First-principles data

HSE06 on r2SCAN+rVV10 geometries run on monoclinic P21/c Hf0.5Zr0.5O2 doped with 6.25% Ge on the cation sites, in-plane lattice fixed to the polar phase's (001) plane at +1% biaxial strain, most stable orientation of this phase, one Hf15Zr15Ge2O64 special quasirandom structure (remark: not checked against measurements) finished: energy above the polar Pca2_1 film = -59.3 meV per formula unit
r2SCAN + a Boltzmann size-effect model run on Sc3MgRu2 [#123], monocrystalline with (111) top facet, current flow along [1-10], zero surface specularity (remark: not checked against measurements; its bulk resistivity comes from a calculation that missed its lab check) finished: ρ_film (5 nm, 295 K) = 32.3 μΩ-cm, ρ_film (10 nm, 295 K) = 22.3 μΩ-cm, ρ_film (20 nm, 295 K) = 17.1 μΩ-cm
HSE06-D3(BJ)//r2SCAN+rVV10 run on surface-fluorinated monoclinic HfO2(-111) (F coverage: 18.3 atoms/nm²), reaction Hf* + 4 F* + 2 H(Me2amd)(g) → Hf vacancy + HfF2(Me2amd)2(g) + 2 HF(g) (Me2amd = N,N'-dimethylacetamidinate) at a top Hf atom (originally bonded to already come out onto the surface, 6.3 Å from its site, and has 6 F), restructured surface, 1.31 nm² supercell (remark: r2SCAN+rVV10 missed its lab check on which materials etch; the surface has many rebuilt forms, and lower ones may exist; the surface is metastable, as it has a lower form) finished: overall reaction energy, normalised to the number of atoms removed = 3.17 eV
r2SCAN+rVV10 run on Ir adatom on a free-standing 1H-WS2 monolayer with two neighbouring V_S2 column vacancies, top and bottom S missing in each (remark: not checked against measurements; leaving the opening costs more) finished: through-plane migration barrier across the sheet from the landing site = 1.12 eV
HSE06 ΔSCF on r2SCAN+rVV10 geometries run on α-cristobalite SiO2(101) surface with 4.9 single silanol groups per nm², surface O atom (bonded to H, and to O of the adsorbate; accepting an H bond from O, donating an H bond to O; 0.1 Å above the adsorbate-free surface's top heavy atom) beside reacted atomic O (turned into HO2 (with OH from the slab, on Si)), coverage = 0.61/nm2 (remark: its lab check passed, but had no case like this; other products may be lower; less sure, as electrons probably drifted into a level that the hole pulls down) finished: E_B(O 1s) (adsorbate-free surface E_vac = 0, calibrated to one experimental line) = 539.77 eV, XPS chemical shift of O 1s from the substrate component = 1.82 eV
r2SCAN+rVV10 run on tetragonal P42/nmc ZrO2 with Y substituting 6.25% of the cation sites and charge-compensating vacancies on 1.56% of the O sites, in-plane lattice fixed to the polar phase's (111) plane at +3% biaxial strain, most stable orientation of this phase, one Zr30Y2O63 special quasirandom structure (remark: the tetragonal cell is distorted, and is tetragonal only on average) finished: volume per cation site = 34.87 Å^3, mean biaxial stress (tension positive) = 4.7 GPa
r2SCAN+rVV10 run on H-covered Si0.25Ge0.75(001)-2×1, strained to the lattice of Si (−3.0%), reaction H* + H* → H2(g) (recombinative desorption) at the two atoms of one dimer (Si-H and Si-H), 2.36 nm² cell (remark: one random arrangement of the alloy) finished: d(H–H) at the TS (bond formed) = 0.98 Å, transition-state interatomic distance of the Si–H bond broken in the reaction, smaller of two values = 1.68 Å, TS bond length of the longer of the two Si–H bonds that are cleaved = 2.09 Å, lower bound on the TS imaginary frequency = 901 1/cm
PBE0-D3(BJ)//ωB97X-D3(BJ) run on the gas-phase silylation Mo(CH2CHCH2)Cp(CO)2 + SiH4 → Mo(SiH3)Cp(CO)2 + CH3CHCH2 (remark: not checked against measurements) finished: Δ_rH(298 K) = 39.3 kJ/mol
ωB97M-V//PBE0-D3(BJ) run on gas-phase reaction Sn(NMe2)2(OiPr)2 → Sn(NMe2)(OiPr)2 + NMe2 (remark: not checked against measurements; unsure, as CCSD(T) disagrees) finished: BDE at 298 K = 246.0 kJ/mol, ΔG_r at 298 K and 1 bar = 182 kJ/mol, ΔG_r at 500 K and 1 bar = 137 kJ/mol, ΔG_r at 700 K and 1 bar = 93 kJ/mol
one-shot HSE06 on r2SCAN+rVV10 orbitals and geometries run on freestanding (010)-oriented monoclinic HfO2 (P21/c) thin film with a thickness of 6 cation layers, after adsorption of 4 H2O per 26 Å² on each of the two surfaces (remark: this method missed its lab check; some molecules are loosely bound and turn easily; sensitive to the arrangement of H; the k-mesh can miss a band edge) finished: E_vac − E_VBM(bulk) averaged over both surfaces = 6.35 eV
LAK on r2SCAN geometries run on amorphous In-Ga-Zn oxide (In:Ga:Zn = 4:2:3), O atom (bonded to 1 In, 1 Ga and 1 Zn; 3.03 Å from the defect) at interstitial H (charge -1; as a hydroxyl; nearest metals Zn at 2.7 Å, Ga at 2.7 Å, Zn at 2.7 Å, In at 2.8 Å and In at 3.0 Å) (remark: such values missed their lab check; a learned potential made the glass; metals trap two of the electrons, and in HSE06 such forms are almost never as stable as charge +1; includes a lasting rearrangement of the glass) finished: ¹⁷O quadrupolar coupling constant C_Q = 4.89 MHz
r²SCAN run on interstitial Cl in amorphous In-Ga-Zn oxide (In:Ga:Zn = 1:1:4), charge -1, as a chloride ion, with Cl bonded to Zn at 2.31 Å, Zn at 2.71 Å (remark: a learned potential made the glass) finished: highest local vibrational mode frequency of the defect (harmonic, frozen host) = 250 1/cm, Bader effective charge of that Cl = -0.69 e
r²SCAN run on amorphous indium zinc oxide with an atomic In:Zn ratio of 1:3, Zn atom (bonded to 4 O; 3.72 Å from the defect) at an O vacancy (charge 0; the missing O was bonded to 2 In and 2 Zn; nearest metals Zn at 1.6 Å, Zn at 1.8 Å, In at 1.9 Å, In at 2.8 Å and Zn at 2.9 Å) (remark: such values missed their lab check; a learned potential made the glass) finished: C_Q(⁶⁷Zn) = -18.8 MHz, asymmetry parameter η of the electric field gradient tensor = 0.39
ωB97M-V//ωB97X-D3(BJ) run on I-loss channel forming BiI⁻ in DEA to gaseous BiI2 (remark: not checked against measurements; a ground state's spin is unsure) finished: thermodynamic threshold energy at 0 K = -0.22 eV
LAK + Boltzmann transport with a constant mean free path run on NbRh [#10], crystal structure from r2SCAN, cell edges b, a, c in order of increasing length (remark: the same calculation in r2SCAN missed its lab check; the lattice has imaginary phonons at 295 K in one or more functionals) finished: n_H(295 K) from the magnitude of the mean Hall coefficient = 9.79 ×10²² cm⁻³, Hall mobility at 295 K normalized to a 1 nm mean free path = 0.812 cm² V⁻¹ s⁻¹
harmonic transition-state theory on r2SCAN+rVV10//rev-vdW-DF2 run on reaction W(N(CH3)2)2* → W(CH3NCH2)(N(CH3)2)* + H* on Si-terminated tetragonal WSi2(112) (remark: the same calculation in rev-vdW-DF2 missed its lab check on barriers) finished: log₁₀ of the forward rate constant k_f (s⁻¹) at 200 °C = 4.8, log₁₀ of the forward rate constant k_f (s⁻¹) at 300 °C = 6.4, log₁₀ of the forward rate constant k_f (s⁻¹) at 400 °C = 7.4, log10 k_b (s⁻¹ per site, unit coverages) at 300 °C = 1.9
r2SCAN+rVV10 run on (Ca, Sn)-codoped w-AlN with Ca on 16.7% and Sn on 16.7% of cation sites, fully relaxed, single Al32Ca8Sn8N48 SQS finished: mean Born effective charge of Al, ⊥ c = 2.59 e, mean Born effective charge of aluminum parallel to the c axis = 2.67 e, mean Born effective charge of Ca, ⊥ c = 2.14 e, mean Born effective charge of calcium parallel to the c axis = 2.20 e, mean Born effective charge of Sn, ⊥ c = 3.20 e, mean Born effective charge of tin parallel to the c axis = 3.43 e
HSE06 ΔSCF on r2SCAN+rVV10 geometries run on Si(100)-p(2×2) (clean, buckled dimers), C atom (bonded to H and C, and to Si of the surface; one of 2 alike) of intact adsorbed C2H2, coverage = 0.85/nm2 (remark: not checked against measurements; less sure, as electrons probably drifted into a level that the hole pulls down) finished: shift in carbon 1s binding energy from that of carbon bonded to hydrogen and carbon in C2H2 vapor = -2.58 eV
r²SCAN run on InGaZnO4 (R3m) with Zr on 6.25% of the Zn sites (7.7×10²⁰ cm⁻³), crystal with Ga and Zn in separate layers, periodic array of neutral dopants, at the undoped r2SCAN lattice, no spin-orbit coupling (remark: the same calculation in HSE06 missed its lab check) finished: Burstein–Moss shift of the undoped host at the same electron concentration in the rigid-band approximation = 1.439 eV, optical effective mass of the undoped host in the rigid-band approximation at the same electron concentration = 0.498 m0, unscreened plasma frequency ħω_p (rigid-band model of the undoped host, same electron density) = 2.06 eV
r2SCAN+rVV10 with HSE06 band edges run on α-SnO [P4/nmm], Nb on Sn's site, in the growth that favours it most, with chemical potentials relative to the elements of -3.07 eV for Nb and 0 eV for Sn (remark: an unsure finite-size correction; not checked against measurements) finished: defect formation energy of the +2 charge state for E_F at the valence band edge = 2.72 eV, defect formation energy of the +1 charge state for E_F at the valence band edge = 2.96 eV, defect formation energy E^f for a mid-gap Fermi level = 2.99 eV
HSE06 on r2SCAN geometries run on amorphous indium gallium oxide with an atomic In:Ga ratio of 2:1, O atom (bonded to 2 In and 1 Ga; 3.42 Å from the defect) at an O vacancy (charge +2; the missing O was bonded to 3 In and 1 Ga; nearest metals Ga at 2.1 Å, In at 2.2 Å, In at 2.6 Å, In at 2.6 Å and Ga at 3.3 Å) (remark: such values missed their lab check; a learned potential made the glass) finished: ¹⁷O quadrupolar coupling constant C_Q = 3.32 MHz
HSE run on N_O defect in amorphous In2O3, relative to half a molecule each of N2 and O2, electron chemical potential at the CBM, O site originally bonded to In at 2.09, 2.10 and 2.17 Å (remark: a learned potential made the glass; not checked against measurements, and a related check on crystals missed; a single hole may be bound too weakly; one site in one model) finished: defect formation energy E^f[X^q] for q = 0 = 4.42 eV
rev-vdW-DF2 run on elementary step CH3NH2* + * → CH3* + NH2* on Rh(111) finished: C–N distance in the transition state, breaking bond = 1.90 Å, abs(ν_imag) at the TS, rigid slab = 623 1/cm, total net Bader charge of the adsorbed species in the TS geometry = 0.03 e, ZPE difference between transition state and initial state = -0.14 eV
HSE06 on r2SCAN geometries run on a-In–Ga–Zn–O with cation ratio In:Ga:Zn = 4:1:1, In atom (bonded to 5 O; 2.61 Å from the defect) at an O vacancy holding two H (charge +2; as one H on metal and a hydroxyl; the missing O was bonded to 3 In and 1 Ga; nearest metals In at 2.2 Å, In at 2.2 Å, In at 2.3 Å, Ga at 2.4 Å and In at 3.1 Å) (remark: such values missed their lab check, which had only other elements; a learned potential made the glass) finished: nuclear quadrupole interaction constant C_Q(¹¹⁵In) = 69 MHz
PBEsol + Boltzmann transport with a constant mean free path run on chromium tetraboride [#71], r2SCAN-relaxed structure, a < b < c (remark: the same calculation in r2SCAN missed its lab check; the lattice has imaginary phonons at 295 K in one or more functionals; so anisotropic that a polycrystal's value can lie far from the mean) finished: weak-field ordinary Hall coefficient at 295 K with the magnetic field along the a axis = 4.35 ×10⁻¹⁰ m³/C, normal Hall coefficient at 295 K (low field along b, negative for n-type conduction) = -5.03 ×10⁻¹⁰ m³/C, ordinary Hall coefficient R_0 in the low-field limit (T = 295 K, H ∥ c, negative for electrons) = -15.1 ×10⁻¹⁰ m³/C, orientationally averaged weak-field ordinary Hall coefficient at 295 K = -5.26 ×10⁻¹⁰ m³/C
r²SCAN run on V_In + H near the interface of a-Al2O3 on bixbyite In2O3(001), 3.7 Å inside the bixbyite In2O3 layer, measured from interface 1 (remark: one site in one model; shallow levels aren't counted) finished: thermodynamically stable charge state q at E_F = E_v of bixbyite In2O3 = 1 e, most stable charge state for E_F at the bixbyite In2O3 CBM = -2 e
harmonic transition-state theory on RPBE//rev-vdW-DF2 run on reaction Mo(N(CH3)2)4(NH)* → Mo(HN(CH3)2)(N(CH3)2)3N* on Mo/N-terminated β-Mo2N(001) finished: log₁₀ of the forward rate constant k_f (s⁻¹) at 200 °C = -3.2, log₁₀ of the forward rate constant k_f (s⁻¹) at 300 °C = -0.4, log₁₀ of the forward rate constant k_f (s⁻¹) at 400 °C = 1.6, log10 of the reverse rate coefficient in s⁻¹ at 300 °C = 5.3
ωB97X-D3(BJ) run on gas-phase protolysis WH2Cp2 + HCOOH → WH2(HCOO)Cp + CpH finished: Δ_rS(298 K, 1 bar) = 31.4 J/(mol K), ZPE contribution to the enthalpy of reaction = -7.2 kJ/mol
ωB97X-D3(BJ) run on gas-phase formation of Ti(SiH3)Br3 and HBr from TiBr4 and SiH4 by silylation finished: entropy of the singlet transition state relative to the separated reactants at 298 K and 1 bar = -122.4 J/(mol K), ZPVE term in the enthalpy barrier for the singlet channel with respect to infinitely separated reactants = -2.9 kJ/mol
r2SCAN+rVV10 run on hydrogenated amorphous silicon-carbon alloy (a-SiC:H) with 42 at.% H (model composition Si40C44H60), reaction Si-C + H2O → Si-OH + H-C of one molecule with one Si-C bond, at one 1.88 Å bond picked as typical, with the attacked Si bonded to 4 C, and the leaving C to 2 H and 2 Si at angles of 107°, 108° and 111° to the bond, with the molecule beside it, before it reacts (remark: the glass is a bond-switching model) finished: leaving-group distance d(Si–C_lg) at the attacked Si = 1.88 Å, distance between the attacked Si and the O of the molecule = 4.49 Å, d(O_molecule–H_transferred) = 0.97 Å, d(C_leaving–H_transferred) = 3.21 Å
DLPNO-CCSD(T)/CBS//B3LYP-D4 plus ωB97M-V/SMD solvation run on Si–C bond scission in Si(OH)3-CH3, a molecular model of low-k organosilicate glass, via acidic hydrolysis with H3O⁺ in water, 3 added explicit waters, c(etchant) = 1 mol/L, direct no-adduct path instead of the lowest path located (remark: this method missed its lab check; probably too high, as the hydronium must stay beside the bond) finished: Gibbs free energy barrier at 25 °C (largest rise from the reactants or any preceding minimum) = 195.8 kJ/mol
r²SCAN run on a-In–Ga–Zn–O with cation ratio In:Ga:Zn = 2:1:2, Ga atom (bonded to 5 O; 3.36 Å from the defect) at an O vacancy holding one H (charge +1; as H on metal; the missing O was bonded to 2 In and 2 Zn; nearest metals Zn at 1.8 Å, Zn at 1.9 Å, In at 2.2 Å, In at 2.6 Å and Ga at 3.4 Å) (remark: such values missed their lab check; a learned potential made the glass) finished: gallium-71 quadrupolar coupling C_Q = -13.0 MHz, asymmetry parameter η of the electric field gradient tensor = 0.56